crystal, space group, case, functional, long-wave refractive index by independent particles, long-wave birefringence by independent particles
TlZnScSe3, R3m, "gap: HSE06, wavelength: 589, thickness: 500", "r2SCAN with independent particles and HSE06's gap, at long wavelengths", 2.78, 0.116
Be9Zn3As4Te6, C222, "gap: HSE06, wavelength: 589, thickness: 500", "r2SCAN with independent particles and HSE06's gap, at long wavelengths", 2.91, 0.032